At the r²SCAN+rVV10 level, La$_6$SbAs$_2$Te$_3$ (C2/m, #12) shows a ⟨q$_{Bader}$⟩(La) of 1.57 e, a ⟨q$_{Bader}$⟩(Sb) of -1.68 e, a ⟨q$_{Bader}$⟩(As) of -1.83 e and a ⟨q$_{Bader}$⟩(Te) of -1.37 e.

At the r2SCAN level, YbB2O4 (Pbcn) shows a ⟨q$_{Bader}$⟩(Yb) of 1.70 e, a ⟨q$_{Bader}$⟩(B) of 2.41 e and a ⟨q$_{Bader}$⟩(O) of -1.63 e.

At the r2SCAN level, Ti2VIn (P4/mmm) shows a ⟨q$_{Bader}$⟩(Ti) of 0.72 e, a ⟨q$_{Bader}$⟩(V) of -0.41 e and a ⟨q$_{Bader}$⟩(In) of -1.03 e.

According to r²SCAN+U+rVV10, MnCd$_2$CsI$_8$ (P$\bar{1}$, #2) has a ⟨q$_{Bader}$⟩(Cs) of 0.84 e, a ⟨q$_{Bader}$⟩(Cd) of 0.83 e, a ⟨q$_{Bader}$⟩(Mn) of 1.20 e and a ⟨q$_{Bader}$⟩(I) of -0.46 e.

At the r2SCAN level, Al$_6$Fe$_6$Hf (Immm, #71) shows a ⟨q$_{Bader}$⟩(Hf) of 1.44 e, a ⟨q$_{Bader}$⟩(Fe) of -1.32 e and a ⟨q$_{Bader}$⟩(Al) of 1.08 e.

According to r²SCAN+U, Sr$_2$FeP$_3$O$_{12}$ (C2/c, #15) has a ⟨q$_{Bader}$⟩(Sr) of 1.70 e, a ⟨q$_{Bader}$⟩(Fe) of 2.07 e, a ⟨q$_{Bader}$⟩(P) of 3.87 e and a ⟨q$_{Bader}$⟩(O) of -1.42 e.

At the r²SCAN+U level, Pd$_4$Co$_3$CaO$_{12}$ (Im$\bar{3}$, #204) shows a ⟨q$_{Bader}$⟩(Ca) of 1.65 e, a ⟨q$_{Bader}$⟩(Co) of 1.49 e, a ⟨q$_{Bader}$⟩(Pd) of 1.42 e and a ⟨q$_{Bader}$⟩(O) of -0.98 e.

At the r²SCAN+rVV10 level, BaSr2CaSe4 (P2/m) shows a ⟨q$_{Bader}$⟩(Ba) of 1.41 e, a ⟨q$_{Bader}$⟩(Sr) of 1.51 e, a ⟨q$_{Bader}$⟩(Ca) of 1.53 e and a ⟨q$_{Bader}$⟩(Se) of -1.49 e.

At the r2SCAN level, Mn$_8$Nb$_3$Zr (Cm, #8) shows a ⟨q$_{Bader}$⟩(Zr) of 1.30 e, a ⟨q$_{Bader}$⟩(Nb) of 0.56 e and a ⟨q$_{Bader}$⟩(Mn) of -0.37 e.

According to r2SCAN, TaZrBiO$_6$ (P$\bar{3}$1c, #163) has a ⟨q$_{Bader}$⟩(Bi) of 2.10 e, a ⟨q$_{Bader}$⟩(Zr) of 2.66 e, a ⟨q$_{Bader}$⟩(Ta) of 2.99 e and a ⟨q$_{Bader}$⟩(O) of -1.29 e.

According to r2SCAN, La2In2Si (Cmcm) has a ⟨q$_{Bader}$⟩(La) of 1.35 e, a ⟨q$_{Bader}$⟩(In) of -0.66 e and a ⟨q$_{Bader}$⟩(Si) of -1.38 e.

According to r2SCAN, Fe$_4$YP$_2$ (P4$_2$/mnm, #136) has a ⟨q$_{Bader}$⟩(Y) of 1.69 e, a ⟨q$_{Bader}$⟩(Fe) of 0.25 e and a ⟨q$_{Bader}$⟩(P) of -1.35 e.

According to r²SCAN+U, Ni$_2$MgSbO$_6$ (R3, #146) has a ⟨q$_{Bader}$⟩(Mg) of 1.77 e, a ⟨q$_{Bader}$⟩(Ni) of 1.39 e, a ⟨q$_{Bader}$⟩(Sb) of 3.03 e and a ⟨q$_{Bader}$⟩(O) of -1.26 e.

According to r²SCAN+rVV10, Bi$_5$MnLa$_3$ (P6$_3$/mcm, #193) has a ⟨q$_{Bader}$⟩(La) of 1.42 e, a ⟨q$_{Bader}$⟩(Mn) of 0.67 e and a ⟨q$_{Bader}$⟩(Bi) of -0.98 e.

At the r2SCAN level, AgSrBa (C2/m, #12) shows a ⟨q$_{Bader}$⟩(Ba) of 0.79 e, a ⟨q$_{Bader}$⟩(Sr) of 0.82 e and a ⟨q$_{Bader}$⟩(Ag) of -1.61 e.

According to r²SCAN+rVV10, Rb3CrPu2Te6 (C2/m) has a ⟨q$_{Bader}$⟩(Rb) of 0.77 e, a ⟨q$_{Bader}$⟩(Cr) of 1.10 e, a ⟨q$_{Bader}$⟩(Pu) of 1.60 e and a ⟨q$_{Bader}$⟩(Te) of -1.10 e.

At the r²SCAN+U+rVV10 level, MnNbCl6 (C2/c) shows a ⟨q$_{Bader}$⟩(Mn) of 1.45 e, a ⟨q$_{Bader}$⟩(Nb) of 2.20 e and a ⟨q$_{Bader}$⟩(Cl) of -0.61 e.

At the r2SCAN level, Ir$_4$ZrSc$_5$ (P4/mmm, #123) shows a ⟨q$_{Bader}$⟩(Sc) of 1.55 e, a ⟨q$_{Bader}$⟩(Zr) of -0.65 e and a ⟨q$_{Bader}$⟩(Ir) of -1.77 e.

According to r²SCAN+U, Mo$_2$LaF$_{11}$ (Ibam, #72) has a ⟨q$_{Bader}$⟩(La) of 2.45 e, a ⟨q$_{Bader}$⟩(Mo) of 2.69 e and a ⟨q$_{Bader}$⟩(F) of -0.71 e.

According to r2SCAN, Pt$_2$PdSc$_3$ (P$\bar{3}$m1, #164) has a ⟨q$_{Bader}$⟩(Sc) of 1.66 e, a ⟨q$_{Bader}$⟩(Pd) of -1.24 e and a ⟨q$_{Bader}$⟩(Pt) of -1.87 e.

According to r2SCAN, Zr$_3$As$_2$ (Pnma, #62) has a ⟨q$_{Bader}$⟩(Zr) of 1.21 e and a ⟨q$_{Bader}$⟩(As) of -1.81 e.

According to r²SCAN+rVV10, Bi$_4$Pd$_3$Ca$_2$ (I4/mmm, #139) has a ⟨q$_{Bader}$⟩(Ca) of 1.43 e, a ⟨q$_{Bader}$⟩(Pd) of -0.68 e and a ⟨q$_{Bader}$⟩(Bi) of -0.20 e.

According to r2SCAN, LiMg4Os2H13 (P63/mmc) has a ⟨q$_{Bader}$⟩(Li) of 0.90 e, a ⟨q$_{Bader}$⟩(Mg) of 1.70 e, a ⟨q$_{Bader}$⟩(Os) of -0.47 e and a ⟨q$_{Bader}$⟩(H) of -0.52 e.

According to r2SCAN, Zr2Pt2Ge (P4/mbm) has a ⟨q$_{Bader}$⟩(Zr) of 1.81 e, a ⟨q$_{Bader}$⟩(Pt) of -1.62 e and a ⟨q$_{Bader}$⟩(Ge) of -0.38 e.